First-principles data

When a Ga atom (bonded to 4 O; 3.36 Å from the defect) at an O vacancy with one H 2.5 Å away (charge -1; as H on metal; the missing O was bonded to 1 In and 2 Zn; the metals nearest to the vacant site are Zn at 1.2 Å, In at 1.9 Å, Zn at 2.8 Å, Ga at 3.1 Å and Ga at 3.4 Å) in a-InGaZnO4 (low density, 5.24 g/cc) is calculated with HSE06 on r²SCAN geometries (remark: such values missed their lab check; a learned potential made the glass; metals trap two of the electrons, and in HSE06 such forms are almost never as stable as charge +1), the quadrupole coupling C_Q of ⁷¹Ga is 7.6 MHz.
We ran r²SCAN on HSE06 geometries on fluorine on the oxygen site neighboring fluorine on the oxygen site (F_O–F_O) in rutile TiO2 (charge +1, spin 1/2, about C1 symmetry, nucleus: O with 3 Ti at 1.86 to 2.04 Å, 2.04 Å from the atom with the most spin) (remark: this charge is never the stable one) and found that its net spin on the atom (in its Voronoi cell) is 0.010 electrons.
When H_i near the a-ZrO2/a-Al2O3 interface (on the a-ZrO2 side, 5.8 Å from interface 2, bonds: 1 O at charge +1, 2 Zr at charge -1) is calculated with hybrid DFT (HSE06) (remark: one site in one model; a metastable level; the H stays a proton, with its electrons on the stack's own atoms; this method missed its lab check), the transition level above valence band of amorphous ZrO2 (0/-1) is 2.97 eV, the transition level below conduction band of amorphous ZrO2 (0/-1) is 2.09 eV, the transition level above valence band of amorphous Al2O3 (0/-1) is 2.60 eV and the transition level below conduction band of amorphous Al2O3 (0/-1) is 2.84 eV.
We ran ωB97M-V/SMD//B3LYP-D4 on the first transition state in the aqueous oxidation of the Si-Sb bond of SiH2(OH)-SbH2 (a cluster model of antimony-doped silicon) by H2O2 with NH3 (3 further explicit waters, etchant at 1 mol/L, its parts already together, multistep oxidation; at this point: Si-O forms) and found that its Si-Sb Wiberg bond order (bond to the leaving group) is 0.92, its intrinsic atomic orbital charge on the central Si is 0.88 e, its intrinsic atomic orbital charge on the leaving Sb is 0.12 e and its Si-O Wiberg bond order (forming bond) is 0.20.
We ran RPBE ΔSCF on r²SCAN+rVV10 geometries on a Si atom (bonded to H and 3 N, and to N of the surface) of intact adsorbed SiH(NMe2)3 on bare, distorted (100) surface of cubic TaN (surface coverage 0.65 nm⁻²) (remark: not checked against measurements; the thin slab distorts; the surface is metastable, as it has a lower form; the slab is probably too thin, so it may be 0.4 eV off) and found that its core-level Si 2p3/2 binding-energy shift (relative to Si bonded to H and 3 N in gaseous SiH(NMe2)3, after adding the adsorbate-free surface's work function) is -1.05 eV.
We ran PBEsol on HSE06 geometries on F on O's site next to Y on Zr's site in ZrSiO4 [I41/amd] (charge +1, spin 1/2, about C1 symmetry, nucleus: F with 1 Si at 1.66 Å, 1 Y at 2.34 Å and 1 Zr at 2.57 Å, part of the defect, 3.02 Å from the atom with the most spin) (remark: in a test radical the isotropic part was over 25% off the all-electron value) and found that its isotropic ¹⁹F hyperfine coupling a is -2.12 MHz and its axial ¹⁹F hyperfine coupling b (A∥ = a + 2b) is 3.08 MHz.
When the reaction Si-O + HCl → Si-Cl + H-O of one molecule with one Si-O bond in densified a-SiO2 (local geometry of one site selected for a low transition state: Si–O 1.64 Å, Si–O–Si 133°, 4 O nearest neighbours at the attacked Si, 2 Si at the leaving O) is calculated with r²SCAN+rVV10 (remark: this method missed its lab check on reaction energies; the glass is a bond-switching model), the reaction energy (from the free gas and the empty glass, negative if favourable) is 0.34 eV.
When the etch step NF3(g) → F (on 1 Si) + NF2 (on 1 Ge) (NF3 breaking its N-F bond) on Si0.5Ge0.5(100)-p(2×2) buckled-dimer surface, no adsorbates (cell area 1.22 nm²) is calculated with r²SCAN+rVV10 (remark: one random arrangement of the alloy), the change in the cell's outward dipole (at the transition state, from the surface before the step) is 0.14 e Å, the Hirshfeld charge of the reacting Si atom (at the transition state) is 0.09 e, the Hirshfeld charge of the reacting N atom (at the transition state) is 0.24 e, the Hirshfeld charge of the reacting F atom (at the transition state) is -0.07 e and the change in the cell's outward dipole (with the products adsorbed, from the surface before the step) is -0.41 e Å.
We ran DFT (LDA) on perovskite-type KNbO3 ((111)-oriented film, +2% biaxial strain, Cm, a_pc ≤ b_pc ≤ c_pc) (remark: the same calculation in PBEsol on the r2SCAN+rVV10 structure missed its lab check) and found that its optical permittivity along a is 5.56, its optical permittivity along b is 5.63 and its optical permittivity along c is 5.63.
We ran DFT (r2SCAN) on an O atom (bonded to 4 Zn; 3.11 Å from the defect) at an O vacancy holding one H (charge +1; as H on metal; the missing O was bonded to 2 Ga and 2 Zn; nearest metals Ga at 1.8 Å, Ga at 2.1 Å, Zn at 2.4 Å, Zn at 2.4 Å and Zn at 3.5 Å) in amorphous Ga-Zn-O with Ga:Zn = 1:1 (remark: not checked against measurements; a learned potential made the glass; without the cell's charged background, about 0.2 eV higher per unit of positive charge; with the core hole its sign may differ) and found that its initial-state O 1s binding-energy shift (relative to its element's mean in the defect-free film) is -0.01 eV and its initial-state O 1s binding-energy shift (relative to the same atom without the defect) is 0.15 eV.
We ran rev-vdW-DF2//r²SCAN+rVV10 on the reaction Zr* + GeCl4(g) → [1 Ge in Zr's place]* + ZrCl4(g) at a top Zr atom (originally bonded to 6 O) on bare monoclinic ZrO2(-111) (1.33 nm² cell) (remark: not checked against measurements) and found that its reaction energy of the conversion is 2.24 eV.
We ran r²SCAN+rVV10 on t-PbTiO3(001) (space group P4mm) between Co-terminated CoAl(001) electrodes in short circuit (16 cation planes thick, ending in TiO2 below and PbO above, CsCl-type CoAl strained to fit the film, abrupt single-domain model, polarized toward the top interface, at the interface that the polarization points toward) (remark: not checked against measurements) and found that its distance from the film's outermost cations to the electrode's first plane is 2.21 Å, its buckling of the electrode's first plane is 0.33 Å, its Bader charge of the nearer half of the electrode is -0.29 e/nm², its mean Bader charge of the film's outermost O is -1.19 e and its greatest height of the film's O beyond its outermost cations is -0.04 Å.
When an extra Co atom in amorphous Si4O5N2 (mean over cells' lowest sites) is calculated with r²SCAN+rVV10 on r²SCAN geometries (remark: not checked against measurements; a learned potential made the glass; charge or spin leaves the guest in some cells), the transition level above valence band (+1/0) is 2.20 eV and the transition level above valence band (0/-1) is 3.29 eV.
We ran RPBE//rev-vdW-DF2 on CH3OH* dissociation to CH3O* + H* on CH2CHCH2/Ir(111) with 2.9 CH2CHCH2 species/nm² (supercell area of 1.03 nm²) (remark: not checked against measurements) and found that its reaction energy (each species adsorbed separately) is 0.56 eV.
We ran PW6B95-D3(BJ)//ωB97X-D3(BJ) on the gas-phase abstraction Ir(MeCp)(chd) + F → Ir(cyclo[C(CH2)CHCHCHCH])(chd) + HF (chd: 1,3-cyclohexadiene) (remark: the same calculation in ωB97M-V missed its lab check on transition metals' reaction enthalpies) and found that its reaction enthalpy at 298 K is -180.2 kJ/mol.
We ran LAK on r²SCAN geometries on an O atom (bonded to 4 In at 2.09 to 2.26 Å) in amorphous In2O3 (a-In2O3) (sample 7, generated by quenching, no defect introduced) (remark: such values missed their lab check; a learned potential made the glass) and found that its quadrupole coupling C_Q of ¹⁷O is 2.35 MHz.